First-principles data

Co2AlGa2 in P-3m1 by LDA → mean atomic volume 12.8 Å³ per atom
CsHg2GaSe4 in I222 by PBEsol → electron effective mass m* 0.24 m_e
SrH2PbO2BrCl in Cm by PBEsol+D3(BJ) → formation energy from the elements -1.73 eV/atom
TiNb in Cmmm by r2SCAN-L → formation energy from the elements 0.09 eV/atom
delta-Pd2Al3 by optB88-vdW (remark: without LO-TO splitting) → maximum zone-center phonon frequency (no LO-TO splitting) 318 cm-1
Zr2Al3 in Fdd2 by r2SCAN+D3(BJ)+SOC → N(E) within ~0.2 eV of EF 0.518 states/eV per atom
ordered Ge0.5Si2.5N4 in F-43m, uniaxially strained by -1.6% along [111] by r2SCAN+D3(BJ)-ATM → ΔE vs. the undeformed cell 5.156 meV/atom, uniaxial stress (tension positive) -12.30 GPa
Ca3Ta2O8 in C2/m by AM05 → orientationally averaged effective hole mass (harmonic average) 2.392 m_e
Cu2HfAs2 in P-3m1 by r2SCAN → cell length a 3.923 Å, length of lattice vector c 6.351 Å, crystal density 8.934 g/cm^3, average nearest-neighbor distance 2.469 Å
Ru3TiAl2 in P-3m1 by LDA → N(E) within ~0.4 eV of EF 0.620 states/eV per atom, G_VRH 113.5 GPa, E_VRH 293.8 GPa, highest Γ-point phonon frequency of the simulation cell 356.6 cm-1, E_mix (ref. RuAl and RuTi, both Pm-3m) -47.48 meV/atom, Poisson's ratio from the Hill-averaged bulk and shear moduli 0.295
VMnAl2 in Imm2 by HISS → mean atomic volume 12.5 Å³ per atom
Co2AlSi2 in P-3m1, (10-10)-plane biaxial strain: -0.75% by r2SCAN → length of lattice vector c 4.549 Å, crystal density 5.606 g/cm^3, average nearest-neighbor distance 2.256 Å, shortest Si nearest-neighbour distance 2.231 Å, longest Si–neighbour distance in the first coordination sphere 2.763 Å, strain along the (10-10) plane normal 0.462 %